First-principles data

amorphous SiO2 with 4.1 OH per nm², band of the rock of CH3 bonded to Si (the highest in wavenumber of 3 such; 2 modes per cell) at the reacting site after the step O-H* + SiMe3(NEt2) → O-SiMe2(NEt2)* + CH4, 1.5 nm² cell
functional: r2SCAN+rVV10
remark: such values missed their lab check in r2SCAN+rVV10; one small patch, and a learned potential made the glass; the product may have lower forms
intensity-weighted mean harmonic frequency: 837 cm⁻¹